DFT results

AlCp adsorbed on Al/Cu-terminated η2-CuAl(001) (axes b < c < a) by detailed balance with unit sticking on rev-vdW-DF2 (remark: this method missed its lab check on binding energies) → lg(k_des/s⁻¹) at T = 200 °C 2.5, lg(k_des/s⁻¹) at T = 300 °C 4.7, lg(k_des/s⁻¹) at T = 400 °C 6.3